Computed values

[r2SCAN meta-GGA] orthorhombic ZnPd2Sr2(011) surface [Immm]: work function Φ = 2.63 eV
[r²SCAN+rVV10] Ba32Ga12O [P-1]: K_0 = 14 GPa
[r2SCAN meta-GGA] hexagonal TaS2 (tantalum disulfide) [P63/mmc], (0001) surface plane: surface energy per unit area = 0.04 J/m^2
[r2SCAN meta-GGA] orthorhombic Th7Ni2O12 [Cmmm]: theoretical density = 9.96 g/cm^3, E_compound − E_competing phases = 73 meV/atom, E_coh = 7.63 eV per atom, Fermi-level density of states = 0.14 per eV per atom